Simulation summary

| Formula | Symmetry | System | Functional | Remark | Result | measured |
|---|---|---|---|---|---|---|
| BSb | F-43m | - | GGA-PBEsol | - | mass density 6.173 g/cc; ⟨d$_{NN}$⟩ 2.262 Å; unit-cell edge length a 5.225 Å; average nearest-neighbor distance at the 4-coordinate Sb site 2.262 Å | - |
| rock-salt MgS | Fm-3m | +1.5% biaxial strain in the (001) plane | GGA-PBE | - | mass density 2.572 g/cc; ⟨d$_{NN}$⟩ 2.589 Å; smallest first-neighbour distance of sulfur 2.589 Å; d$_{max}$ from S to its first coordination shell 2.651 Å; strain along the (001) plane normal -0.867 % | unstrained MgS (cubic, Fm-3m): density = 2.68 g/cm³ (298 K) |
| Cs$_{2}$CoSiO$_{4}$ | Cmc2$_{1}$ | spin-restricted | GGA-PBEsol | - | mass density 4.897 g/cc; ⟨d$_{NN}$⟩ 2.016 Å | - |
| Ca3NbO4 | Pm-3m | - | GGA-PBEsol | - | mass density 4.648 g/cc; ⟨d$_{NN}$⟩ 2.313 Å; unit-cell edge length a 4.626 Å; average nearest-neighbor distance at the 6-coordinate Nb site 2.313 Å | - |
| InAl$_{2}$As$_{3}$ | I$\bar{4}$m2 | - | GGA-PBEsol | - | mass density 4.436 g/cc; ⟨d$_{NN}$⟩ 2.493 Å; unit-cell edge length a 4.113 Å; lattice parameter c 17.42 Å; average nearest-neighbor distance at the 4-coordinate As site 2.519 Å | - |
| B2 nickel monoaluminide | - | - | r²SCAN | - | mass density 6.070 g/cc; ⟨d$_{NN}$⟩ 2.478 Å; unit-cell edge length a 2.862 Å; average nearest-neighbor distance at the 8-coordinate Ni site 2.478 Å | density = 5.9 g/cm³ (B2), a = 2.881 Å (B2) |
| tetragonal barium strontium hafnium oxide (BaSrHf2O6) | P4/mmm, #123 | - | GGA-PBEsol | - | mass density 8.042 g/cc; ⟨d$_{NN}$⟩ 2.230 Å; unit-cell edge length a 5.829 Å; lattice parameter c 4.120 Å; average nearest-neighbor distance at the 6-coordinate Hf site 2.061 Å | - |
| rock-salt SnSe | Fm-3m | - | GGA-PBEsol | - | mass density 6.250 g/cc; ⟨d$_{NN}$⟩ 2.972 Å; unit-cell edge length a 5.945 Å; average nearest-neighbor distance at the 6-coordinate Se site 2.972 Å | a = 6.02 Å (halite, 298 K); SnSe (orthorhombic, Pnma): density = 6.18 g/cm³ |
| CoTi$_{2}$Al | R3m | - | GGA-PBE | - | mass density 4.999 g/cc; ⟨d$_{NN}$⟩ 2.581 Å; unit-cell edge length a 2.878 Å; lattice parameter c 25.23 Å; average nearest-neighbor distance at the 12-coordinate Ti site 2.819 Å | - |
| magnesium metastannate (MgSnO$_{3}$) | R32 | - | GGA-PBE | - | mass density 5.459 g/cc; ⟨d$_{NN}$⟩ 2.062 Å; unit-cell edge length a 5.300 Å; lattice parameter c 14.33 Å; average nearest-neighbor distance at the 6-coordinate Mg site 2.145 Å | - |
| Ba$_{2}$ZrNbO$_{6}$ | P4/mmm | - | GGA-PBE | - | mass density 6.325 g/cc; ⟨d$_{NN}$⟩ 2.244 Å; unit-cell edge length a 4.173 Å; lattice parameter c 8.364 Å; average nearest-neighbor distance at the 6-coordinate Nb site 2.072 Å | - |
| MnNi | P$\bar{6}$m2 | - | r²SCAN | not the ground state; doubtful | mass density 9.102 g/cc; ⟨d$_{NN}$⟩ 2.437 Å; unit-cell edge length a 2.437 Å; lattice parameter c 4.031 Å; average nearest-neighbor distance at the 12-coordinate Ni site 2.447 Å | - |
| GaB$_{3}$N$_{2}$P$_{2}$ | Pmm2 | - | PBE+D3(BJ) | - | mass density 3.073 g/cc; ⟨d$_{NN}$⟩ 1.609 Å; unit-cell edge length a 3.058 Å; lattice constant b 6.355 Å; lattice parameter c 5.342 Å; average nearest-neighbor distance at the 2-coordinate Ga site 1.780 Å | - |
| SnMoTe$_{4}$ | P3m1 | - | rev-vdW-DF2 | - | mass density 7.092 g/cc; ⟨d$_{NN}$⟩ 2.884 Å; unit-cell edge length a 3.736 Å; lattice parameter c 14.04 Å; average nearest-neighbor distance at the 3-coordinate Te site 2.885 Å | - |
| ZrCdH3 | Cmcm | - | GGA-PBEsol | - | mass density 6.211 g/cc; ⟨d$_{NN}$⟩ 1.953 Å; unit-cell edge length a 3.404 Å; lattice constant b 11.99 Å; lattice parameter c 5.414 Å; average nearest-neighbor distance at the 4-coordinate Cd site 2.351 Å | - |
| Ni | P63/mmc | - | GGA-PBEsol | - | mass density 9.376 g/cc; ⟨d$_{NN}$⟩ 2.448 Å; unit-cell edge length a 2.448 Å; lattice parameter c 8.013 Å; average nearest-neighbor distance at the 12-coordinate Ni site 2.450 Å | Ni (cubic, Fm-3m): density = 8.9 g/cm³ (293 K) |
| TaSiGeC | R3m | - | GGA-PBE | - | mass density 7.185 g/cc; ⟨d$_{NN}$⟩ 2.068 Å; unit-cell edge length a 3.490 Å; lattice parameter c 19.30 Å; average nearest-neighbor distance at the 3-coordinate Ta site 2.125 Å | - |
| tetragonal Pb2SnRuO6 | P4/mmm, tetragonal | - | GGA-PBEsol | - | mass density 9.447 g/cc; ⟨d$_{NN}$⟩ 2.150 Å; unit-cell edge length a 3.967 Å; lattice parameter c 8.154 Å; average nearest-neighbor distance at the 6-coordinate Ru site 1.988 Å | - |
| Tl$_{3}$ScF$_{6}$ | Fm$\bar{3}$m | - | GGA-PBE | - | mass density 6.255 g/cc; ⟨d$_{NN}$⟩ 2.350 Å; unit-cell edge length a 9.359 Å; average nearest-neighbor distance at the 6-coordinate Sc site 2.029 Å | - |
| AIS (AgInS$_{2}$) | P3m1 | - | GGA-PBEsol | - | mass density 4.938 g/cc; ⟨d$_{NN}$⟩ 2.453 Å; unit-cell edge length a 4.089 Å; lattice parameter c 6.660 Å; smallest separation between any silver atom and another atom 2.447 Å | AgInS2 (chalcopyrite, I-42d): density = 5 g/cm³ (X-ray) |
| rock-salt CdTe | Fm-3m | - | GGA-PBEsol | - | mass density 7.357 g/cc; ⟨d$_{NN}$⟩ 3.003 Å; unit-cell edge length a 6.006 Å; average nearest-neighbor distance at the 6-coordinate Cd site 3.003 Å | CdTe (cubic, F-43m): density = 5.85 g/cm³ |
| inverse perovskite La$_{3}$InN | - | (001) biaxial strain, ε = -2% | r²SCAN | - | mass density 6.875 g/cc; ⟨d$_{NN}$⟩ 2.742 Å; smallest first-neighbour distance of indium 3.561 Å; d$_{max}$ from In to its first coordination shell 3.618 Å; strain along the (001) plane normal 1.155 % | unstrained La3InN (cubic, Pm-3m): density = 6.821 g/cm³ (calculated from X-ray lattice parameter) |
| MgGeO2 | P4mm | - | rev-vdW-DF2 | - | mass density 3.795 g/cc; ⟨d$_{NN}$⟩ 2.005 Å; unit-cell edge length a 3.816 Å; lattice parameter c 11.62 Å; average nearest-neighbor distance at the 4-coordinate Ge site 2.134 Å | - |
| ZrSeTe | P3m1 | - | rev-vdW-DF2 | - | mass density 5.973 g/cc; ⟨d$_{NN}$⟩ 2.763 Å; unit-cell edge length a 3.846 Å; lattice parameter c 6.462 Å; average nearest-neighbor distance at the 6-coordinate Zr site 2.802 Å | - |